Formula  Space group  System  Method  Remark  Result
4H-cadmium dibromide  -  -  r2SCAN and r2SCAN+rVV10  signs depend on the cell's orientation  ionic contribution to the electro-optic coefficient r33 0.05 pm/V; ionic contribution to the electro-optic coefficient r51 0.08 pm/V; ionic contribution to the electro-optic coefficient r13 0.03 pm/V
HfSnSi2O7  No. 5  free holes  r2SCAN with spin–orbit coupling  -  Seebeck coefficient at 300 K and a carrier concentration of 1e+18 cm⁻³ 673 μV K⁻¹; Seebeck coefficient at 300 K and a carrier concentration of 1e+19 cm⁻³ 475 μV K⁻¹; Seebeck coefficient at 300 K and a carrier concentration of 1e+20 cm⁻³ 281 μV K⁻¹; Seebeck coefficient at 300 K and a carrier concentration of 1e+21 cm⁻³ 112 μV K⁻¹
BaBiO(BO3)  No. 62  absolute temperature 600 K  r²SCAN  -  phonon frequency below which 50% of the heat is carried 42 cm⁻¹; phonon frequency below which 90% of the heat is carried 175 cm⁻¹
CaTaNbO6  No. 163  free holes  r2SCAN with spin–orbit coupling  -  Seebeck coefficient at 300 K and a carrier concentration of 1e+18 cm⁻³ 751 μV K⁻¹; Seebeck coefficient at 300 K and a carrier concentration of 1e+19 cm⁻³ 553 μV K⁻¹; Seebeck coefficient at 300 K and a carrier concentration of 1e+20 cm⁻³ 355 μV K⁻¹; Seebeck coefficient at 300 K and a carrier concentration of 1e+21 cm⁻³ 164 μV K⁻¹
ZnNi2O4  No. 88  -  r2SCAN+U  -  magnetic moment per atom 0.29 μB per atom
Bi3InSe6  No. 160  -  r2SCAN+rVV10 and r2SCAN  -  C11 76.3 GPa; C12 38.1 GPa; C13 19.3 GPa; C33 35.6 GPa; C44 12.8 GPa; C14 1.2 GPa
LaPd2Ge2  No. 139  -  r²SCAN  -  root mean square atomic displacement (La, ∥ c, 298 K) 0.089 Å; root-mean-square displacement of lanthanum perpendicular to the c axis at 298 K 0.082 Å; root mean square atomic displacement (Pd, ∥ c, 298 K) 0.095 Å; root-mean-square displacement of palladium perpendicular to the c axis at 298 K 0.120 Å; root mean square atomic displacement (Ge, ∥ c, 298 K) 0.092 Å; root-mean-square displacement of germanium perpendicular to the c axis at 298 K 0.100 Å
Ca6PtO8  No. 225  absolute temperature 600 K  r²SCAN  -  median free path of the heat carriers 29 nm; κ-weighted median phonon speed 3.4 km/s; median lifetime of heat-carrying phonons 8.2 ps
gamma-lithium beryllium silicate  -  -  r²SCAN  -  phonon contribution to the Helmholtz free energy (T = 50 K) 97 meV atom⁻¹; phonon contribution to the Helmholtz free energy (T = 100 K) 97 meV atom⁻¹; phonon contribution to the Helmholtz free energy (T = 200 K) 93 meV atom⁻¹; phonon contribution to the Helmholtz free energy (T = 298 K) 84 meV atom⁻¹; phonon contribution to the Helmholtz free energy (T = 600 K) 27 meV atom⁻¹; phonon contribution to the Helmholtz free energy (T = 1000 K) -101 meV atom⁻¹
Y4Hf3O12  P-1  electrons  HSE06 with spin–orbit coupling  -  Seebeck coefficient at 300 K and a carrier concentration of 1e+18 cm⁻³ -524 μV K⁻¹; Seebeck coefficient at 300 K and a carrier concentration of 1e+19 cm⁻³ -330 μV K⁻¹; Seebeck coefficient at 300 K and a carrier concentration of 1e+20 cm⁻³ -165 μV K⁻¹; Seebeck coefficient at 300 K and a carrier concentration of 1e+21 cm⁻³ -60 μV K⁻¹
Mn2ScTaO6  No. 14  -  r2SCAN+U  has imaginary modes; without LO-TO splitting  ω_max(Γ) 789 cm⁻¹
K2Zr(NH2)6  R-3c  -  r²SCAN  -  root mean square atomic displacement (K, ∥ c, 298 K) 0.204 Å; root-mean-square displacement of potassium perpendicular to the c axis at 298 K 0.190 Å; root mean square atomic displacement (Zr, ∥ c, 298 K) 0.117 Å; root-mean-square displacement of zirconium perpendicular to the c axis at 298 K 0.114 Å; root mean square atomic displacement (N, ∥ c, 298 K) 0.172 Å; root-mean-square displacement of nitrogen perpendicular to the c axis at 298 K 0.165 Å
Ba2Cu2Te2S  No. 12  -  r2SCAN and r2SCAN+rVV10  -  high-frequency dielectric constant 7.86; ionic dielectric constant ε_ion 7.18; refractive index 2.80; refractive index anisotropy (Δn) 0.127; normal-incidence reflectivity from ε_∞ 0.225; electronic polarisability 31.6 Å³ per formula unit
LaAg2CuF8  No. 2  -  r²SCAN  has imaginary modes  maximum imaginary frequency in the phonon spectrum (given as negative) -34 cm⁻¹
RhSbS  P213  -  r2SCAN with spin–orbit coupling  The undoped crystal's own electrons and holes change the coefficient by 10 μV/K or more up to 10¹⁸ per cm³ at 900 K, and the second set's often at heavier doping and lower temperature too. Those values hang on the gap, and on giving electrons and holes the same relaxation time. r2SCAN usually makes a gap too narrow. HSE06 gives these bands a gap of 1.43 eV  intrinsic electrical conductivity divided by the relaxation time at 600 K 0.0010 ×10¹⁸ per Ω m s; intrinsic electrical conductivity divided by the relaxation time at 900 K 0.048 ×10¹⁸ per Ω m s
LaY7O12  I212121  -  r²SCAN  signs depend on the cell's orientation  piezoelectric strain tensor component d14 1.1 pC/N; piezoelectric strain tensor component d25 0.8 pC/N; piezoelectric strain tensor component d36 0.7 pC/N